DFT results

Within rev-vdW-DF2, the band of the O-H stretch of weakly hydrogen-bonded OH bonded to two Zn (one mode per cell) at the reacting site before the step O-H* + O-SiH3* → (O)2SiH2* + H2 (earlier: SiH3(NiPr2) binds at O-H and loses NiPr2 as HNiPr2) on amorphous InGaZnO4 with 6.9 OH/nm² (A_cell = 1.2 nm²) (remark: one small patch, and a learned potential made the glass) is found to have a bond length averaged over the stretching bonds of 0.983 angstrom.

the aqueous cleavage of the Al-O bond of AlF2(H2O)-OAl(OH)2(H2O) (a cluster model of Al2O3) by H3PO4 (3 further explicit waters, etchant at 1 mol/L, a path on which the metal first binds the new group) was studied in ωB97M-V/SMD//B3LYP-D4 (remark: this method missed its lab check; the metal has fewer neighbors than in many solids, so may react far more easily than its film; the metal may hold too few waters; ωB97M-V's barriers on metals are below measured ones; forms with a further bridge, which can be much lower, were left out), where its gas-phase electronic contribution to ΔG‡ at 25 °C equals 40.1 kJ mol⁻¹, its solvation part of ΔG_act (continuum model, T = 25 °C) equals -9.7 kJ mol⁻¹, its ZPE part of the Gibbs barrier (25 °C) equals 2.7 kJ mol⁻¹, its thermal enthalpy correction to ΔG‡ (excluding ZPE) at 25 °C equals -1.5 kJ mol⁻¹ and its −TΔ‡S (25 °C) equals 3.2 kJ mol⁻¹.